Q: What does DD-PBE0 on HSE06 geometries give for the C-Mg pair ($\mathrm{C_{O}}$–$\mathrm{Mg_{Ga}}$) in β-Ga$_{2}$O$_{3}$ (charge 0, spin 1/2, on the O site with 3 Ga at a mean 1.91 Å and the Ga site with 6 O at a mean 2.00 Å, about C1 symmetry, nucleus: Mg with 5 O at 1.98 to 2.10 Å, part of the defect, 2.74 Å from the atom with the most spin)?
A: The quadrupole coupling eQVzz/h of ²⁵Mg is 13.4 MHz and the net spin on the atom (in its Voronoi cell) is 0.031 electrons.

Task: estimate the rev-vdW-DF2 result for an ordered monolayer of the phosphonic acid C6H7O3P (R-PO(OH)2 → RPO3H* + H*, R = phenyl, H* on a surface anion) on unmodified RuO$_{2}$ (110) surface (5.1 molecules/nm², 2 per cell) (remark: this kind of calculation missed its lab check; r2SCAN+rVV10's magnetism here may be an artefact; not every molecule is bonded to the surface; protons moved, so the layer isn't quite the equation's product; without spin, though the layer may be magnetic).
Answer: monolayer thickness (from the uncoated surface's top atom to the molecules', not counting H) 6.7 Å

Task: estimate the harmonic transition-state theory on r²SCAN+rVV10//rev-vdW-DF2 result for the reaction Ir(cyclo[CCH2CH2CHCHCH2CH2CH])(MeCp)* → Ir(MeCp)* + cyclo[CCH2CH2CHCHCH2CH2CH]* on Ir(111) precovered with 3.7 N per nm² (1.61 nm² cell) (remark: the same calculation in rev-vdW-DF2 missed its lab check on clean surfaces' barriers; an adsorbate's ring lies on the surface, and has nearly left its metal; DFT didn't follow the whole path).
Answer: log10 of the forward rate constant in s⁻¹ (200 °C) -6.6, log10 of the forward rate constant in s⁻¹ (300 °C) -3.0 and log10 of the forward rate constant in s⁻¹ (400 °C) -0.5

Task: estimate the r²SCAN result for P on Se's site next to a vacancy of Se in 2H-WSe2 (space group P63/mmc) (2H polytype, at the measured lattice, charge -1, C1 symmetry, local vibrational mode: the 2nd highest of 3).
Answer: share of the mode's kinetic energy (on the defect's P) 0.89, share of the mode's kinetic energy (on a W 2.42 Å from the defect's P) 0.05, share of the mode's kinetic energy (on a W 2.41 Å from the defect's P) 0.02, share of the mode's kinetic energy (on a W 2.46 Å from the defect's P) 0.02 and angle of the motion from the c axis (for the defect's P) 70 degrees

Task: estimate the rev-vdW-DF2//r²SCAN+rVV10 result for the etch step (*O)2SiF2 + HCl(g) + NH3(g) → (*O)SiClF2 + *OH + NH3(g) (HCl breaking the Si-O back bond, with NH3 as the proton's relay; once the site has reacted with 1 HF) on α-cristobalite SiO$_{2}$(101) surface with 4.9 single silanols/nm² (1.63 nm² surface cell) (remark: r2SCAN+rVV10 missed its lab check on barriers; a higher saddle may lie on the way; the saddle covers only a later part of the step; the saddle covers only part of the step).
Answer: reverse barrier (from the adsorbed products) 0.04 eV

Task: estimate the r²SCAN+rVV10 on rev-vdW-DF2 geometries result for an ordered monolayer of the phosphonic acid C4H11O3P (R-PO(OH)2 → RPO3H* + H*, R = butyl, H* on a surface anion) on adsorbate-free monoclinic ZrO$_{2}$(001) surface (2.48 molecules/nm², 2 per cell) (remark: this kind of calculation missed its lab check; such changes were mostly too negative; the surface may rebuild to a lower form; protons moved, so the layer isn't quite the equation's product; includes a rearrangement of the surface).
Answer: change in work function on coating (the step in the vacuum level, with no band bending) -1.73 eV

Q: What does r²SCAN+rVV10 give for the reaction O-AlMe2* + H2O → O-AlMe(OH)* + CH4 (co-reactant's ligand exchange; following O-H* + AlMe3 → O-AlMe2* + CH4; the grafted Al is bonded to one O and one OH of the surface) on amorphous HfO$_{2}$ with an areal OH density of 6.7 groups/nm² (1.19 nm² surface cell) (remark: this method missed its lab check on barriers; a higher saddle may lie on the way; one patch of a glass that a learned potential made; the barrier may be largely the molecule's release from another site)?
A: The activation barrier (from the adsorbed state) is 0.91 eV, the transition-state energy (relative to the separated reactants) is 0.09 eV and the overall barrier (largest rise from any state to a later one, desorption included) is 0.91 eV.

Q: What does ωB97X-D3(BJ) give for an intermediate in the gas-phase formation of MoO(C$_{2}$H$_{5}$)Cl$_{2}$ and Al(C$_{2}$H$_{5}$)$_{2}$Cl from MoOCl$_{3}$ and Al(C$_{2}$H$_{5}$)$_{3}$ via ligand exchange (doublet, with both the old and the new bonds, off the path)?
A: The Mo-Cl distance (bond that the reaction breaks) is 2.47 Å, the Mo-Cl Mayer bond order (bond that the reaction breaks) is 0.63, the Al-C distance (bond that the reaction breaks) is 2.26 Å, the Al-C Mayer bond order (bond that the reaction breaks) is 0.32, the Mo-C distance (bond that the reaction forms) is 2.23 Å and the Mo-C Mayer bond order (bond that the reaction forms) is 0.75.